unpassivated, adsorbate-free Si(001) surface, 2×1, reaction PH2C(CH3)3(g) → PHC(CH3)3* + H* (dissociative adsorption) at neighbouring atoms of two dimers in one row (bare Si and bare Si), slab model with a 2.36 nm² lateral cell by r2SCAN+rVV10 (remark: the path was followed in a higher electronic state) → bond distance of the new P-Si bond in the product state 2.26 Å, bond distance of the new H-Si bond in the product state 1.49 Å